[r²SCAN] HF-modified H-Si(111) (originally one H on each top Si, 3.5 HF/nm² added), recoil ejection of SiH2F from the surface, center-of-mass impulse on SiH2F along the outward normal, with its Si atom 0.64 Å below the highest atom and 1 Si-Si bond to the substrate, cell area 1.15 nm², T = 0 K: length of its Si-Si bond to the surface (before the kick) = 2.35 Å, Si-F interatomic distance within the group, before the kick = 1.61 Å, mean r(Si-H) in the group before the kick = 1.48 Å, net Bader charge on the group before the kick = -0.06 e
[r2SCAN+rVV10] erbium-doped HfO2 in the polar Pca2_1 phase, Er on 6.25% of cation sites with compensating V_O on 1.56% of O sites, (111) film, ε_xx = ε_yy = 0%, single SQS cell (Hf30Er2O63), lowest unconstrained switching pathway found, 32 f.u. switched (remark: not checked against measurements): energy barrier to polarisation reversal, ΔE_b = 51.9 meV per formula unit